## Nb3SBr4Cl3 (space group P3m1, No. 156)
r²SCAN+rVV10 results
cell volume per atom: 24.0 Å3/atom